Computed values

Formula; Space group; Case; Functional; Remark; Result
Sn4TeS7; P3m1; -1.5% biaxial strain in the (0001) plane; r²SCAN-L; -; harmonic mean of the directional hole effective masses 0.540 m0
C₂₀H₁₀N₂; P1̄; -; rVV10; -; harmonic mean of the directional hole effective masses 3.087 m0
AlInScN₃; P3m1; -1.2% uniaxial strain along [0001]; LAK; -; harmonic mean of the directional hole effective masses 0.633 m0
tristrontium tungstate; C2/m; -1% biaxial strain in the (010) plane; DFT-PBEsol; -; "harmonic mean of the directional hole effective masses 2.703 m0; total energy per atom referenced to zero strain 2.240 meV/atom; mean in-plane stress (negative in compression) -2.301 GPa"
C17H13F3O5S; P-1; at 2 GPa; rVV10; -; harmonic mean of the directional hole effective masses 1.715 m0
CdGeTeO₆; P312; -; DFT (LDA); -; harmonic mean of the directional hole effective masses 1.046 m0
Ag4TiTe4; I-42m; -; DFT-r2SCAN; -; harmonic mean of the directional hole effective masses 0.791 m0
CuMgRbTe₂; I4̄m2; +3% uniaxial strain along [110], other dimensions held; DFT-HSE06; doubtful; harmonic mean of the directional hole effective masses 0.712 m0
C16H10ZnN4S4; C2; +1% biaxial strain in the (010) plane; DFT (LDA); -; harmonic mean of the directional hole effective masses 4.315 m0
Pb₂Cd₂SSe₃; P3m1; -; DFT-PBEsol; -; harmonic mean of the directional hole effective masses 0.645 m0
Cd5S4Se; R3m; -0.5% biaxial strain in the (0001) plane; DFT-PBEsol; -; "harmonic mean of the directional hole effective masses 0.293 m0; total energy per atom referenced to zero strain 0.522 meV/atom; mean in-plane stress (negative in compression) -0.484 GPa"
SrBaSe₂O₈; P3̄m1; -; DFT-HSE06; doubtful; harmonic mean of the directional hole effective masses 3.385 m0